DFT results

AgIrTe4 (P2/m) was studied in r²SCAN+rVV10, where its volume equals 26 Å^3/atom.

Within r²SCAN+rVV10, rhombohedral NaSc3Se4 (R-3m, No. 166) is found to have a volume of 21 Å^3/atom.